## amorphous SiO2 with 1.4 × 10¹⁴ free OH groups/cm², etch step (*O)3Si(OH) + HF(g) + H2O(g) → (*O)2SiF(OH) + *OH + H2O(g) (HF breaking the Si-O back bond, with H2O as the proton's relay), at the Si that starts bonded to O at 1.62, O at 1.63, O at 1.65 and O at 1.66 Å, whose 1.66 Å bond breaks, 1.45 nm² cell
r2SCAN+rVV10 results
remark: this method missed its lab check on barriers; one patch of a glass that a learned potential made; one site of one small amorphous model; the surface is metastable, as it has a lower form
ΔE‡ relative to the adsorbed reactants: 0.56 eV

## gas-phase conversion of SiH2Cl2 to SiH2ClOCH2CH3 via protonolysis by CH3CH2OH with release of HCl
ωB97X-D3(BJ) results
internuclear separation of the reacting Si–Cl bond in the first reactant: 2.04 angstrom
Mayer bond order of the reacting Si-Cl bond in the first reactant: 1.18
q_Hirshfeld(Si) in the first reactant: 0.35 e
H–O bond length (reacting bond, second reactant): 0.96 angstrom
Mayer's bond order for the reacting hydrogen-oxygen bond in the second-listed reactant: 0.98

## bare TiO2(110) in the rutile structure, ordered monolayer of the sulfonic acid C8H18O3S (R-SO3H → RSO3* + H*, R = octyl, H* on a surface anion), 5.23 molecules per nm², 2 per cell
optB88-vdW on rev-vdW-DF2 geometries results
remark: this kind of calculation missed its lab check; sensitive to the slab's thickness; such changes were mostly too negative; not every molecule is bonded to the surface; protons moved, so the layer isn't quite the equation's product
work function shift ΔΦ on coating (vacuum-level step, excluding band bending): -0.95 eV

## monoclinic Ga2O3, point defect Hg_Ga, charge 0, spin 1/2, on the Ga site with 6 O at a mean 2.00 Å, about C1 symmetry, nucleus: Ga with 4 O at 1.83 to 1.85 Å, 3.32 Å from the atom with the most spin
PBEsol on HSE06 geometries results
remark: the isotropic part lacks core polarization
isotropic hf interaction constant a of ⁶⁹Ga: -19.8 MHz
⁶⁹Ga anisotropic hyperfine parameter b (A∥ = a + 2b): 1.63 MHz

## gaseous Y(NHMe)3, name: tris(methylamido)yttrium
G0W0@ωB97X-D3(BJ)//ωB97X-D3(BJ) results
remark: not checked against measurements
binding energy of occupied level 1 counted down from the HOMO, degenerate levels counted once: 8.0 eV
binding energy of occupied level 2 counted down from the HOMO, degenerate levels counted once: 8.3 eV
binding energy of occupied level 3 counted down from the HOMO, degenerate levels counted once: 10.6 eV
binding energy of occupied level 4 counted down from the HOMO, degenerate levels counted once: 11.1 eV
binding energy of occupied level 5 counted down from the HOMO, degenerate levels counted once: 13.2 eV
binding energy of occupied level 6 counted down from the HOMO, degenerate levels counted once: 13.6 eV

## ZnO, point defect Pt_Zn, net spin 2 μB at charge +2 and 1 μB at charge +1
DD-r2SCAN results
remark: the spin is unsure
generalized coordinate change ΔQ, charge states +2/+1: 5.17 amu^½ Å
largest single-atom relaxation between charge states +2 and +1: 0.26 angstrom

## WSi2, step along [3-31] on the (110) surface, C11b structure, unreconstructed, one layer high
PBEsol results
remark: not checked against measurements; fitted to a few narrow terraces
inverse-square step repulsion constant A (A/w² contribution to the step energy per length at separation w): 484 meV Å

## o-HfO2 in Pca2_1, No. 29, nearest-neighbor Ta_Hf–La_Hf pair, charge +1, spin 1/2, about C1 symmetry, nucleus: Hf with 7 O at 2.02 to 2.24 Å, 2.09 Å from the atom with the most spin
DD-PBE0 on HSE06 geometries results
remark: a lower, rearranged state exists; the electron may be partly the host's own
net unpaired spin inside the atomic Voronoi polyhedron: -0.012 electrons